DFT results

* LuScB8 (Pmc21): DFT-r2SCAN volumetric mass density 5.32 g cm⁻³, decomposition energy (negative if stable) 16 meV per atom, cohesive energy of the solid 6.35 eV per atom, density of states at the Fermi level 0.10 per eV per atom
* Cr5Ba6SiO16 (R3): DFT-r2SCAN volumetric mass density 5.62 g cm⁻³, decomposition energy (negative if stable) 25 meV per atom, cohesive energy of the solid 5.65 eV per atom
* L12 In3Y, no spin: DFT-r2SCAN volumetric mass density 7.33 g cm⁻³, cohesive energy of the solid 3.36 eV per atom, density of states at the Fermi level 0.49 per eV per atom
* Sn2Li9Si (Pm): DFT-r2SCAN volumetric mass density 2.70 g cm⁻³, decomposition energy (negative if stable) 17 meV per atom, cohesive energy of the solid 2.48 eV per atom, density of states at the Fermi level 0.17 per eV per atom
* PdSrGe3 (I4mm): DFT-r2SCAN volumetric mass density 6.62 g cm⁻³, decomposition energy (negative if stable) -14 meV per atom, cohesive energy of the solid 4.07 eV per atom, density of states at the Fermi level 0.34 per eV per atom
* WSeBr4 (P-1): r2SCAN+rVV10 volumetric mass density 5.47 g cm⁻³, decomposition energy (negative if stable) 12 meV per atom, cohesive energy of the solid 3.36 eV per atom
* GaAsO3 (P6322): r2SCAN+rVV10 volumetric mass density 4.90 g cm⁻³, decomposition energy (negative if stable) 28 meV per atom, cohesive energy of the solid 4.62 eV per atom
* Bi3Nb2Ta (Cmme): DFT-PBE volumetric mass density 10.80 g cm⁻³, decomposition energy (negative if stable) 40 meV per atom, cohesive energy of the solid 4.91 eV per atom, density of states at the Fermi level 0.77 per eV per atom